First-principles data

Formula, Space group, expt., Method, Result
CaGeVO5, No. 15, -, r²SCAN+U shifted to the HSE06 gap, n(589 nm) for E ⊥ bc 1.99; refractive index for 589 nm light polarised parallel to the b-axis 1.99; index of refraction for c-polarized light (589 nm) 2.35
ZnSnTeO6, No. 163, -, r²SCAN shifted to the HSE06 gap, refractive index perpendicular to the c axis at 589 nm 2.00; index of refraction for c-polarized light (589 nm) 1.94
Tl2HoYSe4, No. 10, -, r²SCAN+rVV10 shifted to the HSE06 gap, refractive index for 589 nm light polarised parallel to the b-axis 2.91; refractive index n along [100] at λ = 589 nm 2.91; index of refraction at 589 nm for light polarized perpendicular to the ab-plane 3.04
Li2CuIBr2, Cmc21, -, r²SCAN+rVV10 shifted to the HSE06 gap, refractive index n along [100] at λ = 589 nm 1.87; refractive index for 589 nm light polarised parallel to the b-axis 1.89; index of refraction for c-polarized light (589 nm) 1.91
potassium triiodomercurate (KHgI3), No. 33, -, r²SCAN+rVV10 shifted to the HSE06 gap, refractive index n along [100] at λ = 589 nm 2.15; refractive index for 589 nm light polarised parallel to the b-axis 2.29; index of refraction for c-polarized light (589 nm) 2.23
PrP5O14, No. 14, refractive index 1.65 (monoclinic I), r²SCAN shifted to the HSE06 gap, RI at 589 nm (35° from the c axis) 1.61; index of refraction at 34° to the a-axis for a wavelength of 589 nm 1.61; refractive index for 589 nm light polarised parallel to the b-axis 1.63
Tl2ZrBr6, R-3, -, r²SCAN+rVV10 shifted to the HSE06 gap, refractive index perpendicular to the c axis at 589 nm 2.27; index of refraction for c-polarized light (589 nm) 2.23
Na2Ag2PaTe4, No. 12, -, r²SCAN+rVV10 shifted to the HSE06 gap, RI at 589 nm (56° from the c axis) 3.21; refractive index for 589 nm light polarised parallel to the b-axis 3.32; index of refraction at 31° to the a-axis for a wavelength of 589 nm 3.40
Zn3B7O13F boracite, -, -, r²SCAN shifted to the HSE06 gap, refractive index perpendicular to the c axis at 589 nm 1.68; index of refraction for c-polarized light (589 nm) 1.64
Rb2PuTa3O12, No. 166, -, r²SCAN shifted to the HSE06 gap, refractive index perpendicular to the c axis at 589 nm 2.27; index of refraction for c-polarized light (589 nm) 2.30
C7H6CuMo2N4O7, No. 2, -, r²SCAN+rVV10 shifted to the HSE06 gap, RI at 589 nm (41° from the c axis) 1.93; refractive index at 589 nm in a direction 15° from the b axis 2.18; index of refraction at 39° to the a-axis for a wavelength of 589 nm 2.39
C2H8Co2O8P2, No. 14, -, r²SCAN+rVV10 shifted to the HSE06 gap, index of refraction for c-polarized light (589 nm) 1.61; n(589 nm) for E ⊥ bc 1.64; refractive index for 589 nm light polarised parallel to the b-axis 1.64
C14H8F16I2N2, P-1, -, r²SCAN+rVV10 shifted to the HSE06 gap, index of refraction at 40° to the a-axis for a wavelength of 589 nm 1.54; RI at 589 nm (21° from the c axis) 1.55; refractive index at 589 nm in a direction 30° from the b axis 1.74
Li3Rh2NpS6, No. 12, -, r²SCAN shifted to the HSE06 gap, index of refraction at 5° to the a-axis for a wavelength of 589 nm 2.93; refractive index for 589 nm light polarised parallel to the b-axis 3.02; principal refractive index at 589 nm (axis nearly normal to the ab plane) 2.85
NaSrAs, No. 62, -, r²SCAN+rVV10 shifted to the HSE06 gap, refractive index n along [100] at λ = 589 nm 3.26; refractive index for 589 nm light polarised parallel to the b-axis 3.50; index of refraction for c-polarized light (589 nm) 3.51
CaFeInO4, No. 63, -, r²SCAN+U shifted to the HSE06 gap, refractive index n along [100] at λ = 589 nm 1.90; refractive index for 589 nm light polarised parallel to the b-axis 2.02; index of refraction for c-polarized light (589 nm) 2.05
C19H17NO2, No. 2, -, r²SCAN+rVV10 shifted to the HSE06 gap, principal refractive index at 589 nm (axis nearly normal to the ab plane) 1.71; index of refraction at 22° to the a-axis for a wavelength of 589 nm 1.80; refractive index at 589 nm in a direction 37° from the b axis 1.81
K2MgFeCl6, No. 12, -, r²SCAN+U shifted to the HSE06 gap, RI at 589 nm (56° from the c axis) 1.73; refractive index for 589 nm light polarised parallel to the b-axis 1.74; index of refraction at 12° to the a-axis for a wavelength of 589 nm 1.75
Cs2Tl2CdF6, No. 12, -, r²SCAN shifted to the HSE06 gap, refractive index at 589 nm for light polarized almost perpendicular to the bc plane 1.66; refractive index for 589 nm light polarised parallel to the b-axis 1.67; RI at 589 nm (3° from the c axis) 1.68
Pb3As2Te2S4, R-3m, -, r²SCAN+rVV10 shifted to the HSE06 gap, refractive index perpendicular to the c axis at 589 nm 6.08; index of refraction for c-polarized light (589 nm) 5.61
nickel tetrafluoride (NiF4), No. 12, -, r²SCAN+U+rVV10 shifted to the HSE06 gap, index of refraction at 31° to the a-axis for a wavelength of 589 nm 1.42; refractive index for 589 nm light polarised parallel to the b-axis 1.43; RI at 589 nm (23° from the c axis) 1.62
Li4FeTeO6, No. 5, -, r²SCAN+U shifted to the HSE06 gap, index of refraction at 589 nm for light polarized perpendicular to the ab-plane 1.86; refractive index for 589 nm light polarised parallel to the b-axis 1.89; refractive index n along [100] at λ = 589 nm 1.92
Sr2FeSbO6, No. 2, -, r²SCAN+U shifted to the HSE06 gap, RI at 589 nm (13° from the c axis) 2.07; refractive index at 589 nm in a direction 15° from the b axis 2.07; index of refraction at 62° to the a-axis for a wavelength of 589 nm 2.09
CaAl2O4, P21, "CaAl2O4 (P21/c): refractive index 1.643 (at 589 nm, single value)", r²SCAN shifted to the HSE06 gap, RI at 589 nm (23° from the c axis) 1.64; refractive index for 589 nm light polarised parallel to the b-axis 1.65; index of refraction at 28° to the a-axis for a wavelength of 589 nm 1.65
C20H14Cl2N2, P-1, -, r²SCAN+rVV10 shifted to the HSE06 gap, index of refraction at 56° to the a-axis for a wavelength of 589 nm 1.77; RI at 589 nm (49° from the c axis) 1.92; RI at 589 nm (45° from the c axis) 1.95
GaMo4S8, No. 160, -, r²SCAN shifted to the HSE06 gap, refractive index perpendicular to the c axis at 589 nm 3.61; index of refraction for c-polarized light (589 nm) 3.63
CaMnAs2O7, No. 14, -, r²SCAN+U shifted to the HSE06 gap, RI at 589 nm (39° from the c axis) 1.73; index of refraction at 16° to the a-axis for a wavelength of 589 nm 1.77; refractive index for 589 nm light polarised parallel to the b-axis 1.78
CsOs(PO4)2, No. 147, -, r²SCAN shifted to the HSE06 gap, refractive index perpendicular to the c axis at 589 nm 2.02; index of refraction for c-polarized light (589 nm) 1.93
AcOAt, No. 129, -, r²SCAN shifted to the HSE06 gap + spin-orbit coupling, refractive index perpendicular to the c axis at 589 nm 2.36; index of refraction for c-polarized light (589 nm) 2.26
C18H20Ag2N8, No. 2, -, r²SCAN+rVV10 shifted to the HSE06 gap, refractive index at 589 nm in a direction 25° from the b axis 1.63; index of refraction at 40° to the a-axis for a wavelength of 589 nm 1.88; RI at 589 nm (39° from the c axis) 1.93
BaMgGeS4, P21/m, -, r²SCAN+rVV10 shifted to the HSE06 gap, refractive index for 589 nm light polarised parallel to the b-axis 2.28; index of refraction at 6° to the a-axis for a wavelength of 589 nm 2.30; principal refractive index at 589 nm (axis nearly normal to the ab plane) 2.37
CsDyS2, No. 194, -, r²SCAN+rVV10 shifted to the HSE06 gap, refractive index perpendicular to the c axis at 589 nm 2.30; index of refraction for c-polarized light (589 nm) 2.23